DFT results

crystal	space group	system	functional	remark	result
BiSbSe2I2	Pmn2_1	-	PBE+D3(BJ)	-	direction-averaged hole mass mh (harmonic mean) 0.703 m₀
BiSbSe3	-	nanosheet, +2.4% in-plane biaxial strain	GGA-PBEsol	doubtful	direction-averaged hole mass mh (harmonic mean) 0.945 m₀
sodium chromite	C2/m	uniaxially strained by +1.5% along [001]	r²SCAN	-	direction-averaged hole mass mh (harmonic mean) 2.495 m₀; maximum spin magnetic moment on a single atom 2.815 μB
K2ClBr	R-3m	ε_biax = -0.5% in the (0001) plane	GGA-PBEsol	doubtful	direction-averaged hole mass mh (harmonic mean) 1.607 m₀
GaAl2B2As5	Imm2	uniaxially strained by -2% along [100]	mBJ	-	direction-averaged hole mass mh (harmonic mean) 0.291 m₀
wurtzite boron nitride	-	+2.4% uniaxial deformation along [1-100], cell otherwise fixed	GGA-PBEsol	-	direction-averaged hole mass mh (harmonic mean) 0.690 m₀
Ga2AlP3	Cmc2_1	ε_biax = +1.6% in the (100) plane	revPBE	-	direction-averaged hole mass mh (harmonic mean) 0.322 m₀
CsKF2	R-3m	on the lattice of CsAgF2	revPBE	doubtful	direction-averaged hole mass mh (harmonic mean) 3.323 m₀